First-principles data

Task: estimate the SevenNet-l3i5 (machine-learned potential) result for a (100)-oriented α-MoB surface (d$_{slab}$ = 4.7 Å).
Answer: surface energy 2.8 J/m²

Q: What does PBEsol give for a (0001)-oriented ordered Ga$_{0.5}$Al$_{0.5}$P surface (space group R$\bar{3}$m) (d$_{slab}$ = 12.9 Å)?
A: The surface energy is 1.5 J/m².

Task: estimate the MACE-MPA-0 (machine-learned potential) result for the (100) surface plane of Ni-Sn compound Ni$_5$Sn (space group Cmmm) (d$_{slab}$ = 7.3 Å).
Answer: surface energy 2.1 J/m²

Q: What does LDA give for the (100) surface of InAl8 (space group I4/mmm) (13.2 Å film) (remark: doubtful: it includes the strain energy of another functional's geometry)?
A: The surface energy is 1.0 J/m².

Task: estimate the HSE06 result for the (111) surface plane of Sc$_2$CrH$_6$ (scandium chromium hydride) (space group Fm$\bar{3}$m) (d$_{slab}$ = 3.7 Å).
Answer: surface energy 1.0 J/m²

Q: What does r²SCAN+D3(BJ)+SOC give for the (110) surface plane of La-Y-In compound La$_4$YIn$_5$ (space group P4/mmm) (d$_{slab}$ = 8.1 Å) (remark: doubtful: it includes the strain energy of another functional's geometry)?
A: The surface energy is 1.1 J/m².

Task: estimate the SevenNet-0 (machine-learned potential) result for the (11$\bar{2}$0) surface plane of Ti-W-Ru compound Ti$_3$WRu$_4$ (space group R$\bar{3}$m) (d$_{slab}$ = 10.8 Å).
Answer: surface energy 1.7 J/m²

Task: estimate the r2SCAN result for the (11-20) surface of MgZn3Se3Te (space group R3m) (8.2 Å film).
Answer: surface energy 0.4 J/m²

Task: estimate the HISS result for the (010) surface plane of V-Ni compound V$_2$Ni$_{13}$ (space group P$\bar{1}$) (d$_{slab}$ = 11.4 Å) (remark: doubtful: it includes the strain energy of another functional's geometry).
Answer: surface energy 2.9 J/m²

Q: What does MEAM (force field) give for the (10-10) surface of Pt5Al (space group P-62m) (4.1 Å film)?
A: The surface energy is 2.2 J/m².

Task: estimate the HSE06 result for the (110) surface plane of ZnTiO$_3$ (zinc titanium oxide) (space group P$\bar{1}$) (d$_{slab}$ = 11.7 Å).
Answer: surface energy 1.0 J/m²

Task: estimate the HSEsol result for the (100) surface plane of HfNi$_2$B$_2$ (hafnium nickel boride) (space group I4/mmm) (d$_{slab}$ = 10.2 Å) (remark: doubtful: it includes the strain energy of another functional's geometry).
Answer: surface energy 3.5 J/m²